Simulation summary

r2SCAN+U predicts that FePO4·H2O in C2/c, No. 15 has an elastic constant C44 of 43.6 GPa, an elastic constant C55 of 64.3 GPa, an elastic constant C66 of 44.2 GPa, an elastic constant C15 of -39.6 GPa, an elastic constant C25 of -15.7 GPa and an elastic constant C35 of -17.9 GPa. r2SCAN+rVV10 gives Na3Tl3SnCl8 in R-3m, No. 166 an average Na Bader charge of 0.88 e, an average Tl Bader charge of 0.73 e, an average Sn Bader charge of 1.31 e and an average Cl Bader charge of -0.77 e. r2SCAN predicts that Ba2Ga7Ge in P-4m2, No. 115 has a main component Vzz of the EFG tensor at Ba of 2.79 ×10²¹ V/m², a barium electric field gradient (EFG) asymmetry parameter of 0.42, an absolute value of the nuclear quadrupole coupling constant of barium of 15.9 MHz, a max. NQR freq. (Ba) of 8.20 MHz, a main component Vzz of the EFG tensor at Ge of -10.8 ×10²¹ V/m² and a germanium electric field gradient (EFG) asymmetry parameter of 0.00. r2SCAN+rVV10 gives MgSeO3·6H2O in R3 an electron DOS mass mde of 6.6 mₑ, an effective conduction band density of states (300 K) of 4.3e+20 cm^-3, a CB1–CB2 separation of 0.09 eV, a hole effective mass of 9.5 mₑ, a valence-band density-of-states effective mass of 24 mₑ and an effective density of states at the valence band edge at 300 K of 2.9e+21 cm^-3. r2SCAN gives ScHfP2 in I4_1/amd, No. 141 an average Sc Bader charge of 1.66 e, an average Hf Bader charge of 1.87 e and an average P Bader charge of -1.76 e. r2SCAN predicts that CaIrAlSi2 in I-4m2 has a Si–Si nearest-neighbor distance of 2.40 Å, a NN Al–Si separation of 2.47 Å, a NN Ir–Si separation of 2.47 Å and a NN Ca–Si separation of 3.06 Å. r2SCAN shifted to the HSE06 gap predicts that RhPTe in Pca21 has a static index of refraction (electronic only) of 4.27, a high-frequency dielectric constant of 18.2, a 589 nm refractive index of 5.61, a long-wavelength Δn of 0.182, a birefringence at 589 nm of 0.232 and a photon energy hν at the 1 per micron onset of direct absorption of 1.69 eV. r2SCAN gives Sr2Ag5Zn5 in Pmmm, No. 47 a ρλ along the worst axis of 16.3 ×10⁻¹⁶ Ω m². r2SCAN predicts that RhIr in R-3m, No. 166 has an optical absorption per unit volume of a small spherical particle in water between 400 and 700 nm of 6.6 μm²/μm³ and an optical absorption per unit volume of a small spherical particle in water between 700 and 1350 nm of 1.7 μm²/μm³. r2SCAN+rVV10 gives CsCu2BrCl2 in P2_1/m, No. 11 an enthalpy of formation of -1.13 eV per atom. r2SCAN+U gives SrZnNiF6 in P-31c, No. 163 an effective density of states at the valence band edge at 300 K of 3.7e+21 cm^-3, a separation of the two highest valence bands in the VBM spin channel of 0.00 eV and an energy spacing ΔE between the α- and β-spin valence-band tops of 0.08 eV. r2SCAN gives Zr3Sn in Cmcm a main component Vzz of the EFG tensor at Sn of -2.26 ×10²¹ V/m² and a tin electric field gradient (EFG) asymmetry parameter of 0.58.